| Crystal | Symmetry | Case | Theory | Remark | Result |
|---|---|---|---|---|---|
| AlB2-type B2Y | - | Ba-for-Y substitution, 1-in-8 replacement | DFT-HSE06 | - | density of states within about 0.4 eV of the Fermi level 0.278 states/eV per atom |
| MoSe8TiW2 | Cm, no. 8 | Zr-for-W substitution (site 2 of 2), 1-in-4 replacement | r²SCAN+D3(BJ)-ATM | doubtful: the cell may not be fully relaxed | density of states within about 0.4 eV of the Fermi level 0.525 states/eV per atom |
| Hf4Se5TaTe5 | P3m1, no. 156 | neutral F interstitial, supercell of 45 atoms | rev-vdW-DF2 | doubtful: the cells may differ in a second way, such as a distortion that only some of them made, so their differences needn't come from the stated change | density of states within about 0.4 eV of the Fermi level 0.274 states/eV per atom |
| N5Ti2VZr2 | R3m, no. 160 | - | DFT (LDA) | - | density of states within about 0.4 eV of the Fermi level 0.483 states/eV per atom |
| Ni3Pd5 | P4/mmm, no. 123 | Ag-for-Ni substitution (site 1 of 2), doped with 16.7% silver | DFT-r2SCAN | - | density of states within about 0.4 eV of the Fermi level 0.987 states/eV per atom; spin polarisation near the Fermi level -63.56 %; net spin moment of the cell 7.594 μB; largest spin moment on one atom 1.047 μB |
| C3Ge3Si4Sn2 | P1, no. 1 | neutral Sn-on-Ge antisite (next to 3 Si and 1 Sn), supercell of 24 atoms | DFT-HSE06 | - | density of states within about 0.4 eV of the Fermi level 0.165 states/eV per atom |
| Ca2RhPdN | P4/mmm | - | DFT-PBEsol | - | density of states within about 0.4 eV of the Fermi level 0.446 states/eV per atom |
| hexagonal close-packed Ni | - | substitutional Al, 1-in-36 replacement | r²SCAN+rVV10 | - | density of states within about 0.4 eV of the Fermi level 1.368 states/eV per atom; spin polarisation near the Fermi level -75.56 %; largest spin moment on one atom 0.737 μB |
| CoMnNi8Pd2 | P-1, no. 2 | - | DFT-HSE06 | - | density of states within about 0.4 eV of the Fermi level 0.247 states/eV per atom; spin polarisation near the Fermi level -17.00 %; largest spin moment on one atom 3.961 μB |
| Cu2InPd | P4/mmm, no. 123 | neutral Cu-on-Pd antisite, supercell of 32 atoms | DFT-r2SCAN | - | density of states within about 0.4 eV of the Fermi level 0.353 states/eV per atom |
| Ge7C | P-43m | neutral Ge vacancy (next to 4 Ge), 32-atom cell | DFT-r2SCAN | - | density of states within about 0.4 eV of the Fermi level 0.233 states/eV per atom |
| Ca2Ge3N4SiSr2 | Pm, no. 6 | - | DFT-r2SCAN | - | density of states within about 0.4 eV of the Fermi level 0.179 states/eV per atom |
| Sb2Se3Sn6Te | P-1, no. 2 | Cl-for-Se substitution (site 2 of 2), 1-in-9 replacement | optB88-vdW | doubtful: the cells may differ in a second way, such as a distortion that only some of them made, so their differences needn't come from the stated change | density of states within about 0.4 eV of the Fermi level 0.382 states/eV per atom |
| CrMo2N4W | P3m1, no. 156 | C-for-N substitution (site 5 of 8), doped with 4.17% carbon | HISS | doubtful: the average over energy may be far from the value at the Fermi level itself, and can even change the other way | density of states within about 0.4 eV of the Fermi level 0.229 states/eV per atom |
| PtRhScY | P4mm, no. 99 | neutral Pt-on-Rh antisite, supercell of 32 atoms | BEEF-vdW | - | density of states within about 0.4 eV of the Fermi level 0.599 states/eV per atom |
| ZrPd5As | P4/mmm | Ta substituting for Zr, 1 in 4 | DFT-PBEsol | - | density of states within about 0.4 eV of the Fermi level 0.436 states/eV per atom |
| Au3CuLa2 | Pmm2, no. 25 | Ni-for-Au substitution (next to 3 Au), 1-in-12 replacement | HSEsol | - | density of states within about 0.4 eV of the Fermi level 0.557 states/eV per atom |
| Ba2PdZn4Ge3 | C222 | Ga substituting for Zn (site 3 of 3), 1 in 12 | optPBE-vdW | - | density of states within about 0.4 eV of the Fermi level 0.308 states/eV per atom |
| MAX-phase GaNTi2 | - | In-for-Ti substitution, doped with 25% indium | DFT-r2SCAN | - | density of states within about 0.4 eV of the Fermi level 0.390 states/eV per atom |
| N2NbTa | P-3m1, no. 164 | neutral vacancy on the Ta sublattice, supercell of 36 atoms | MS-PBEl | - | density of states within about 0.4 eV of the Fermi level 0.325 states/eV per atom |
| Ta13W3 | Amm2, no. 38 | - | N12 | - | density of states within about 0.4 eV of the Fermi level 1.153 states/eV per atom |
| C7Nb2W5 | P-6m2, no. 187 | B-for-C substitution (site 2 of 4), doped with 4.76% boron | r²SCAN+SOC | - | density of states within about 0.4 eV of the Fermi level 0.382 states/eV per atom |
| Al3PtRu2 | Cmmm, no. 65 | neutral vacancy on the Ru sublattice, supercell of 24 atoms | DFT-PBEsol | - | density of states within about 0.4 eV of the Fermi level 0.324 states/eV per atom |
| B2Co2Hf | I4/mmm, no. 139 | Rh-for-Co substitution, doped with 25% rhodium | rev-vdW-DF2 | - | density of states within about 0.4 eV of the Fermi level 0.448 states/eV per atom |
| N3Ti2W2 | I4/mmm, no. 139 | C-for-N substitution (next to 4 Ti and 2 W), 1-in-15 replacement | optPBE-vdW | - | density of states within about 0.4 eV of the Fermi level 0.375 states/eV per atom |
| LaSc3I4Br4 | Cm | - | HSE06+D3(BJ) | - | density of states within about 0.4 eV of the Fermi level 0.458 states/eV per atom |
| Fe2Hf2Zn | P4/mbm, no. 127 | Co-for-Fe substitution, 1-in-12 replacement | DFT-PBEsol | - | density of states within about 0.4 eV of the Fermi level 0.998 states/eV per atom; spin polarisation near the Fermi level -1.04 %; largest spin moment on one atom 0.157 μB |
| Fe3Ir | R-3m, no. 166 | neutral vacancy on the Ir sublattice, supercell of 32 atoms | OFR2 | - | density of states within about 0.4 eV of the Fermi level 0.762 states/eV per atom; spin polarisation near the Fermi level -11.63 %; net spin moment of the cell 70.86 μB; largest spin moment on one atom 2.873 μB |
| Ag6In4Sr | P3, no. 143 | - | DFT-r2SCAN | - | density of states within about 0.4 eV of the Fermi level 0.370 states/eV per atom |
| GaIn5Y6 | Cmmm, no. 65 | - | DFT-HSE06 | - | density of states within about 0.4 eV of the Fermi level 0.442 states/eV per atom |
| TaNb14Rh | P4/mmm | - | vdW-DF2 | - | density of states within about 0.4 eV of the Fermi level 1.166 states/eV per atom |
| NbTi2Si2C5 | P3m1 | B substituting for C (next to 3 Si and 1 Ti), 1 in 15 | DFT-PBEsol | - | density of states within about 0.4 eV of the Fermi level 0.271 states/eV per atom |